When Ni<sub>3</sub>Mo<sub>2</sub>O<sub>8</sub>(TeO<sub>3</sub>) (space group #12) is calculated with DFT (r2SCAN), the net spin moment is 0.00 Bohr magnetons per atom. We ran r2SCAN+rVV10 on Bi3SiS6 (space group Cmc21) and found that its net spin moment is 0.00 Bohr magnetons per atom. We ran r2SCANh on CdAl<sub>4</sub>P<sub>4</sub>Se (space group #8) and found that its net spin moment is 0.00 Bohr magnetons per atom. We ran r2SCAN+rVV10 on V<sub>5</sub>Cr (space group #65) and found that its net spin moment is 0.18 Bohr magnetons per atom. We ran rev-vdW-DF2 on CuIn<sub>2</sub>PS<sub>2</sub> (space group #119) and found that its net spin moment is 0.00 Bohr magnetons per atom. We ran r2SCAN+rVV10 on Sr<sub>2</sub>Bi<sub>4</sub>Ti<sub>5</sub>O<sub>18</sub> (space group #41) and found that its net spin moment is 0.00 Bohr magnetons per atom. When strontium thiocyanate (space group #15) is calculated with DFT (PBEsol), the net spin moment is 0.00 Bohr magnetons per atom. We ran hybrid DFT (HSE06) on Fe<sub>2</sub>Ti<sub>2</sub>O<sub>7</sub> (space group #12) and found that its net spin moment is 0.00 Bohr magnetons per atom. We ran r2SCAN+rVV10 on Y<sub>2</sub>Ge (space group #62) and found that its net spin moment is 0.62 Bohr magnetons per atom. We ran DFT (r2SCAN) on Li4ThGe2 (space group P42/mnm) and found that its net spin moment is 0.00 Bohr magnetons per atom. We ran DFT (r2SCAN) on Al<sub>2</sub>SiS (space group #122) and found that its net spin moment is 0.00 Bohr magnetons per atom. We ran DFT (r2SCAN) on MoCr<sub>4</sub> (space group #87) and found that its net spin moment is 0.00 Bohr magnetons per atom. When Pd<sub>5</sub>Al<sub>2</sub> (space group #66) is calculated with DFT (r2SCAN), the net spin moment is 0.00 Bohr magnetons per atom. We ran DFT (r2SCAN) on K<sub>4</sub>Ta<sub>3</sub>NbO<sub>12</sub> (space group #166) and found that its net spin moment is 0.00 Bohr magnetons per atom. We ran r2SCAN+rVV10 on chalcopyrite cadmium tin diphosphide and found that its net spin moment is 0.00 Bohr magnetons per atom. When Zr<sub>3</sub>WN<sub>6</sub> (space group #45) is calculated with DFT (r2SCAN), the net spin moment is 0.00 Bohr magnetons per atom. When SrNb<sub>2</sub>Sb<sub>2</sub>O<sub>9</sub> (space group #139) is calculated with hybrid DFT (HSE06), the net spin moment is 0.00 Bohr magnetons per atom. When BaGa2GeS6 (space group P1) is calculated with r2SCANh, the net spin moment is 0.00 Bohr magnetons per atom. When Ti2GeO6 (space group Ibam) is calculated with DFT (r2SCAN), the net spin moment is 0.00 Bohr magnetons per atom. We ran DFT (r2SCAN) on fergusonite lanthanum orthoniobate and found that its net spin moment is 0.00 Bohr magnetons per atom. We ran DFT (r2SCAN) on cubic AlV<sub>2</sub>O<sub>4</sub> and found that its net spin moment is 0.00 Bohr magnetons per atom. We ran DFT (PBEsol) on Co<sub>2</sub>ZnSi (space group #123) and found that its net spin moment is 0.00 Bohr magnetons per atom. We ran DFT (r2SCAN) on YIrSi (space group #62) and found that its net spin moment is 0.00 Bohr magnetons per atom. We ran hybrid DFT (HSE06) on CaMgO2 (space group P-4m2) and found that its net spin moment is 0.00 Bohr magnetons per atom.